DFT results

[PBEsol + dilute-defect thermodynamics] Ni2Al3 in P-3m1, interstitial Al, in an open site, not as a dumbbell, lowest such form found (remark: not checked against measurements): effective (Arrhenius) formation energy at 300 °C (stoichiometric crystal) = 0.53 eV, effective (Arrhenius) formation energy at 300 °C (0.2 at.% excess Al) = 0.32 eV, effective (Arrhenius) formation energy at 300 °C (0.2 at.% excess Ni) = 0.88 eV
[PBEsol + dilute-defect thermodynamics] Al3Ti in I4/mmm, Ti on Al's site paired with interstitial Al, lowest such form found, D022 structure (remark: not checked against measurements): effective (Arrhenius) formation energy at 300 °C (stoichiometric crystal) = 4.09 eV, effective (Arrhenius) formation energy at 300 °C (0.2 at.% excess Al) = 5.04 eV, effective (Arrhenius) formation energy at 300 °C (0.2 at.% excess Ti) = 3.13 eV
[RPBE + dilute-defect thermodynamics] Ru₂Si in Pnma, Ru_Si–Si_i complex, minimum-energy arrangement from the configurations searched (remark: not checked against measurements): effective (Arrhenius) formation energy at 300 °C (stoichiometric crystal) = 3.30 eV, effective (Arrhenius) formation energy at 300 °C (0.2 at.% excess Ru) = 2.97 eV, effective (Arrhenius) formation energy at 300 °C (0.2 at.% excess Si) = 3.64 eV
[r2SCAN + dilute-defect thermodynamics] Ta₂Si in I4/mcm, Si self-interstitial, lowest-energy non-dumbbell interstitial found, in an open site (remark: not checked against measurements): effective (Arrhenius) formation energy at 300 °C (stoichiometric crystal) = 5.33 eV, effective (Arrhenius) formation energy at 300 °C (0.2 at.% excess Si) = 3.52 eV, effective (Arrhenius) formation energy at 300 °C (0.2 at.% excess Ta) = 7.76 eV
[r2SCAN + dilute-defect thermodynamics] YAl₂ in Fd3̄m, Y-on-Al antisite defect (remark: not checked against measurements): effective (Arrhenius) formation energy at 300 °C (stoichiometric crystal) = 2.11 eV, effective (Arrhenius) formation energy at 300 °C (0.2 at.% excess Al) = 3.89 eV, effective (Arrhenius) formation energy at 300 °C (0.2 at.% excess Y) = 0.00 eV
[PBEsol + dilute-defect thermodynamics] Al3Y in P63/mmc, Y on Al's site paired with interstitial Al, lowest such form found (remark: not checked against measurements): effective (Arrhenius) formation energy at 300 °C (stoichiometric crystal) = 5.03 eV, effective (Arrhenius) formation energy at 300 °C (0.2 at.% excess Al) = 6.23 eV, effective (Arrhenius) formation energy at 300 °C (0.2 at.% excess Y) = 3.15 eV
[RPBE + dilute-defect thermodynamics] Al3Nb in I4/mmm, Al vacancy, site of multiplicity 2 and symmetry 4/mmm, D022 structure (remark: the same calculation in r2SCAN missed its lab check on diffusion in compounds): effective (Arrhenius) formation energy at 300 °C (stoichiometric crystal) = 1.75 eV, effective (Arrhenius) formation energy at 300 °C (0.2 at.% excess Al) = 2.29 eV, effective (Arrhenius) formation energy at 300 °C (0.2 at.% excess Nb) = 1.34 eV
[r2SCAN + dilute-defect thermodynamics] AlRh in Pm3̄m, Al-on-Rh antisite defect (remark: not checked against measurements): effective (Arrhenius) formation energy at 300 °C (stoichiometric crystal) = 3.04 eV, effective (Arrhenius) formation energy at 300 °C (0.2 at.% excess Al) = 1.36 eV, effective (Arrhenius) formation energy at 300 °C (0.2 at.% excess Rh) = 4.73 eV
[PBEsol + dilute-defect thermodynamics] AuAl in P21/m, Au vacancy, site of multiplicity 2 and symmetry m, lowest such form found, cell with β = 92° (remark: the same calculation in r2SCAN missed its lab check on diffusion in compounds): effective (Arrhenius) formation energy at 300 °C (stoichiometric crystal) = 0.91 eV, effective (Arrhenius) formation energy at 300 °C (0.2 at.% excess Al) = 0.42 eV, effective (Arrhenius) formation energy at 300 °C (0.2 at.% excess Au) = 1.39 eV
[PBEsol + dilute-defect thermodynamics] ZrAl₃ in Pm3̄m, vacancy on the Zr sublattice (remark: the same calculation in r2SCAN missed its lab check on diffusion in compounds): effective (Arrhenius) formation energy at 300 °C (stoichiometric crystal) = 0.77 eV, effective (Arrhenius) formation energy at 300 °C (0.2 at.% excess Al) = 0.00 eV, effective (Arrhenius) formation energy at 300 °C (0.2 at.% excess Zr) = 1.41 eV
[r2SCAN + dilute-defect thermodynamics] TiAl₂ in Cmmm, Al self-interstitial, Al split interstitial (Al-Al dumbbell on Al site) near ⟨001⟩, with a < b (remark: not checked against measurements; uses lower magnetic states in which it wasn't relaxed): effective (Arrhenius) formation energy at 300 °C (stoichiometric crystal) = 3.93 eV, effective (Arrhenius) formation energy at 300 °C (0.2 at.% excess Al) = 3.55 eV, effective (Arrhenius) formation energy at 300 °C (0.2 at.% excess Ti) = 4.32 eV
[r2SCAN + dilute-defect thermodynamics] AlSc in Pm3̄m, vacancy on the Al sublattice (remark: this method missed its lab check on diffusion in compounds): effective (Arrhenius) formation energy at 300 °C (stoichiometric crystal) = 0.94 eV, effective (Arrhenius) formation energy at 300 °C (0.2 at.% excess Al) = 1.51 eV, effective (Arrhenius) formation energy at 300 °C (0.2 at.% excess Sc) = 0.53 eV
[r2SCAN + dilute-defect thermodynamics] ScAl₃ in Pm3̄m, Sc-on-Al antisite defect (remark: not checked against measurements): effective (Arrhenius) formation energy at 300 °C (stoichiometric crystal) = 1.77 eV, effective (Arrhenius) formation energy at 300 °C (0.2 at.% excess Al) = 3.47 eV, effective (Arrhenius) formation energy at 300 °C (0.2 at.% excess Sc) = 0.00 eV
[r2SCAN + dilute-defect thermodynamics] NiAl₃ in Pnma, Ni self-interstitial, lowest-energy non-dumbbell interstitial found, in an open site (remark: not checked against measurements): effective (Arrhenius) formation energy at 300 °C (stoichiometric crystal) = 1.17 eV, effective (Arrhenius) formation energy at 300 °C (0.2 at.% excess Al) = 2.29 eV, effective (Arrhenius) formation energy at 300 °C (0.2 at.% excess Ni) = 0.33 eV
[r2SCAN + dilute-defect thermodynamics] TiSi₂ in Cmcm, Si-on-Ti antisite defect (remark: not checked against measurements): effective (Arrhenius) formation energy at 300 °C (stoichiometric crystal) = 2.71 eV, effective (Arrhenius) formation energy at 300 °C (0.2 at.% excess Si) = 1.36 eV, effective (Arrhenius) formation energy at 300 °C (0.2 at.% excess Ti) = 5.22 eV
[r2SCAN + dilute-defect thermodynamics] AlHf in Cmcm, Al-on-Hf antisite defect (remark: not checked against measurements): effective (Arrhenius) formation energy at 300 °C (stoichiometric crystal) = 1.34 eV, effective (Arrhenius) formation energy at 300 °C (0.2 at.% excess Al) = 0.00 eV, effective (Arrhenius) formation energy at 300 °C (0.2 at.% excess Hf) = 2.68 eV
[PBEsol + dilute-defect thermodynamics] Al₃Zr₄ in P6/mmm, Al self-interstitial, aluminum split-interstitial pair centered on an aluminum lattice site, approx. ⟨112⟩-oriented (remark: not checked against measurements): effective (Arrhenius) formation energy at 300 °C (stoichiometric crystal) = 4.19 eV, effective (Arrhenius) formation energy at 300 °C (0.2 at.% excess Al) = 3.38 eV, effective (Arrhenius) formation energy at 300 °C (0.2 at.% excess Zr) = 5.00 eV
[PBEsol + dilute-defect thermodynamics] Ni2Si in Pnma, interstitial Ni, Ni-Ni dumbbell on Ni's site, oriented about ⟨001⟩ (remark: not checked against measurements): effective (Arrhenius) formation energy at 300 °C (stoichiometric crystal) = 3.32 eV, effective (Arrhenius) formation energy at 300 °C (0.2 at.% excess Ni) = 3.01 eV, effective (Arrhenius) formation energy at 300 °C (0.2 at.% excess Si) = 4.11 eV
[RPBE + dilute-defect thermodynamics] AlOs in Pm3̄m, Os-on-Al antisite defect (remark: not checked against measurements; uses lower magnetic states in which it wasn't relaxed): effective (Arrhenius) formation energy at 300 °C (stoichiometric crystal) = 1.03 eV, effective (Arrhenius) formation energy at 300 °C (0.2 at.% excess Al) = 2.05 eV, effective (Arrhenius) formation energy at 300 °C (0.2 at.% excess Os) = 0.00 eV
[r2SCAN + dilute-defect thermodynamics] Ni5Al3 in Cmmm, Al on Ni's site paired with interstitial Ni, lowest such form found, with the a axis shorter than b (remark: not checked against measurements): effective (Arrhenius) formation energy at 300 °C (stoichiometric crystal) = 4.07 eV, effective (Arrhenius) formation energy at 300 °C (0.2 at.% excess Al) = 3.80 eV, effective (Arrhenius) formation energy at 300 °C (0.2 at.% excess Ni) = 4.34 eV
[PBEsol + dilute-defect thermodynamics] Al₃Os₂ in I4/mmm, Os-on-Al antisite defect, site with mult. 2, site symm. 4/mmm (remark: not checked against measurements; uses lower magnetic states in which it wasn't relaxed): effective (Arrhenius) formation energy at 300 °C (stoichiometric crystal) = 1.36 eV, effective (Arrhenius) formation energy at 300 °C (0.2 at.% excess Al) = 2.72 eV, effective (Arrhenius) formation energy at 300 °C (0.2 at.% excess Os) = 0.00 eV
[r2SCAN + dilute-defect thermodynamics] HfSi₂ in Cmcm, Hf_Si–Si_i complex, minimum-energy arrangement from the configurations searched (remark: not checked against measurements): effective (Arrhenius) formation energy at 300 °C (stoichiometric crystal) = 6.36 eV, effective (Arrhenius) formation energy at 300 °C (0.2 at.% excess Hf) = 5.10 eV, effective (Arrhenius) formation energy at 300 °C (0.2 at.% excess Si) = 6.99 eV
[r2SCAN + dilute-defect thermodynamics] VAl₃ in I4/mmm, vacancy on the Al sublattice, Wyckoff multiplicity 2, site symmetry 4/mmm, D0_22 structure (remark: this method missed its lab check on diffusion in compounds; uses lower magnetic states in which it wasn't relaxed): effective (Arrhenius) formation energy at 300 °C (stoichiometric crystal) = 1.96 eV, effective (Arrhenius) formation energy at 300 °C (0.2 at.% excess Al) = 2.42 eV, effective (Arrhenius) formation energy at 300 °C (0.2 at.% excess V) = 1.62 eV
[PBEsol + dilute-defect thermodynamics] Mo5Si3 in I4/mcm, Mo vacancy, site of multiplicity 16 and symmetry m.. (remark: the same calculation in r2SCAN missed its lab check on diffusion in compounds): effective (Arrhenius) formation energy at 300 °C (stoichiometric crystal) = 1.92 eV, effective (Arrhenius) formation energy at 300 °C (0.2 at.% excess Mo) = 2.41 eV, effective (Arrhenius) formation energy at 300 °C (0.2 at.% excess Si) = 1.40 eV
[RPBE + dilute-defect thermodynamics] Al3Ta in I4/mmm, interstitial Ta, Ta-Al dumbbell on Al's site, oriented about ⟨001⟩, D022 structure (remark: not checked against measurements): effective (Arrhenius) formation energy at 300 °C (stoichiometric crystal) = 6.42 eV, effective (Arrhenius) formation energy at 300 °C (0.2 at.% excess Al) = 7.58 eV, effective (Arrhenius) formation energy at 300 °C (0.2 at.% excess Ta) = 5.55 eV